Calculated properties

AlBAs<sub>2</sub> (space group No. 115), under biaxial strain of +1% in the (001) plane
functional: PET-OMAD-S (machine-learned potential)
E<sub>strained</sub> − E<sub>unstrained</sub>: 1.706 meV per atom
average in-plane stress (tensile positive): 1.500 GPa

B3 beryllium selenide, uniaxial strain ε = +1.2% along [110]
functional: GFN1-xTB (tight binding)
E<sub>strained</sub> − E<sub>unstrained</sub>: 1.286 meV per atom
uniaxial tensile stress (negative in compression): 2.007 GPa

breithauptite (NiSb) (space group P63/mmc), +3% uniaxial strain along [0001]
functional: SevenNet-l3i5 (machine-learned potential)
E<sub>strained</sub> − E<sub>unstrained</sub>: 5.284 meV per atom
uniaxial tensile stress (negative in compression): 3.138 GPa

NaAlSi (space group P4/nmm), +2% biaxial strain in the (001) plane
functional: SevenNet-0 (machine-learned potential)
E<sub>strained</sub> − E<sub>unstrained</sub>: 3.122 meV per atom
average in-plane stress (tensile positive): 1.155 GPa

ordered Mg<sub>0.75</sub>Zn<sub>0.25</sub>O (space group No. 139), under biaxial strain of +2.4% in the (001) plane
functional: PBE
E<sub>strained</sub> − E<sub>unstrained</sub>: 8.193 meV per atom
average in-plane stress (tensile positive): 5.624 GPa

GaBNP (space group No. 156), under biaxial strain of +1.2% in the (0001) plane
functional: MACE-MPA-0+D3(BJ) (machine-learned potential)
E<sub>strained</sub> − E<sub>unstrained</sub>: 2.662 meV per atom
average in-plane stress (tensile positive): 2.968 GPa

cadmium chloride (CdCl<sub>2</sub>) (space group No. 166), under biaxial strain of +1.2% in the (0001) plane
functional: PBE+D3(BJ)
E<sub>strained</sub> − E<sub>unstrained</sub>: 1.089 meV per atom
average in-plane stress (tensile positive): 0.763 GPa

barium carbonate (BaCO<sub>3</sub>) (space group No. 160), uniaxial strain ε = +4.5% along [0001]
functional: MACE-MPA-0 (machine-learned potential)
E<sub>strained</sub> − E<sub>unstrained</sub>: 3.794 meV per atom
uniaxial tensile stress (negative in compression): 1.744 GPa

KF (space group Fm-3m), +2% biaxial strain in the (001) plane
functional: PBEsol
E<sub>strained</sub> − E<sub>unstrained</sub>: 2.661 meV per atom
average in-plane stress (tensile positive): 1.383 GPa

hcp yttrium, under biaxial strain of +1% in the (0001) plane
functional: PET-OMat-S (machine-learned potential)
E<sub>strained</sub> − E<sub>unstrained</sub>: 1.287 meV per atom
average in-plane stress (tensile positive): 0.634 GPa

lithium arsenide (Li<sub>3</sub>As) (space group No. 194), uniaxial strain ε = +1% along [0001]
functional: PBEsol
E<sub>strained</sub> − E<sub>unstrained</sub>: 0.447 meV per atom
uniaxial tensile stress (negative in compression): 0.896 GPa

Cu2O (space group Pn-3m), +0.5% biaxial strain in the (001) plane
functional: LDA
E<sub>strained</sub> − E<sub>unstrained</sub>: 0.075 meV per atom
average in-plane stress (tensile positive): 0.215 GPa

BeZnS<sub>2</sub> (space group No. 160), uniaxial strain ε = +0.5% along [0001]
functional: PET-MAD-S 1.6 (machine-learned potential)
E<sub>strained</sub> − E<sub>unstrained</sub>: 0.209 meV per atom
uniaxial tensile stress (negative in compression): 0.798 GPa

alpha-quartz silica (space group No. 152), (0001)-plane biaxial strain: +2%, cell clamped out of plane
functional: BKS (force field)
E<sub>strained</sub> − E<sub>unstrained</sub>: 3.009 meV per atom
average in-plane stress (tensile positive): 1.813 GPa

δ-titanium hydride (space group No. 225), under biaxial strain of +2% in the (001) plane
functional: PET-MAD-S 1.6 (machine-learned potential)
E<sub>strained</sub> − E<sub>unstrained</sub>: 1.439 meV per atom
average in-plane stress (tensile positive): 1.645 GPa

MgCu2-type ZrZn<sub>2</sub>, uniaxial strain ε = -1% along [001]
functional: PET-MAD-S 1.6 (machine-learned potential)
E<sub>strained</sub> − E<sub>unstrained</sub>: 0.957 meV per atom
uniaxial tensile stress (negative in compression): -1.833 GPa